Calculated properties

crystal & symmetry & system & functional & remark & WF [eV] \\
\hline
Hf$_3$Mn$_2$Fe & P4/mmm & (110) surface, d$_{slab}$ = 8.8 Å & GGA-PBEsol & - & 4.41 \\
Zr$_6$CuAs$_2$ & - & slab model of the (10$\bar{1}$0) surface, ca. 13 Å thick, in the ordered crystal's own setting, outermost Zr sites occupied by Nb & r²SCAN & doubtful & 3.69 \\
Hf$_4$RuZn$_3$ & P4/mmm & (110) surface, d$_{slab}$ = 9.2 Å & r²SCAN & - & 4.35 \\
MgScRhPd & - & slab model of the (110) surface, ca. 11 Å thick, outermost magnesium exchanged for silver & v2-sregTM & - & 4.19 \\
CaIrPtSi2 & P4/nmm & (100) surface, 4.1 Å film & HSE06 & - & 4.10 \\
VPd5Cu4 & P4/mmm & (110) surface, 8.5 Å film & LDA & - & 5.18 \\
CaSn$_2$Se$_3$ & C2/m & (010) surface, d$_{slab}$ = 6.3 Å & HSE06 & doubtful & 4.73 \\
TaSnPt2Se8 & Pm & sheet, 2 layers & HSE06+D3(BJ) & - & 5.08 \\
HfZr$_2$ & P6/mmm & (10$\bar{1}$0) surface, d$_{slab}$ = 8.6 Å & HSE06 & - & 3.17 \\
Ni$_8$ZnSi$_2$ & Immm & (001) surface, d$_{slab}$ = 15.8 Å & LDA & - & 5.16 \\
Pt$_3$Sn & P6$_3$/mmc & (0001) surface, d$_{slab}$ = 9.2 Å & r2SCAN+D3(BJ)+SOC & - & 5.17 \\
Al3AsSb2 & I-4m2 & (100) surface, 6.4 Å film & GGA-PBEsol & doubtful & 4.85 \\
Hf$_2$InC & R3m & (11$\bar{2}$0) surface, d$_{slab}$ = 4.9 Å & GGA-PBEsol & - & 3.72 \\
Pd$_5$Ag & Cmmm & (010) surface, d$_{slab}$ = 17.6 Å & GGA-PBEsol & - & 5.27 \\
Cr$_8$N & P4$_2$/mnm & (100) surface, d$_{slab}$ = 4.1 Å & HSE12 & - & 4.95 \\
β-RbCO$_2$ & - & (010) surface, d$_{slab}$ = 22.6 Å & r²SCAN & - & 3.88 \\
BaCuGe$_3$ & I4mm & (100) surface, d$_{slab}$ = 9.0 Å & r2SCAN+SOC & - & 3.56 \\
PtNi3Cu2Al4 & P3m1 & (11-20) surface, 8.0 Å film & vdW-DF3-opt2 & - & 4.86 \\
GeBiSbTe₄ & Pm, No. 6 & 2D sheet, layer count 2 & LDA & doubtful & 5.36 \\
RuN$_2$ & Pnnm & (100) surface, d$_{slab}$ = 10.2 Å & r²SCAN & - & 4.42 \\
HfIr2Zn & Fm-3m & (110) surface, 4.4 Å film & GGA-PBEsol & - & 4.43 \\
Lu$_2$BiO$_2$ & - & slab model of the (101) surface, ca. 7 Å thick, in the ordered crystal's own setting, outermost Lu sites occupied by Sc & r²SCAN & doubtful & 3.09 \\
MgSc3Ru2 & P4/mmm & (110) surface, 4.5 Å film & r2SCAN+D3(BJ)-ATM & - & 3.82 \\
NbAs$_2$ & C2/m & (100) surface, d$_{slab}$ = 4.1 Å & SCAN & - & 5.10 \\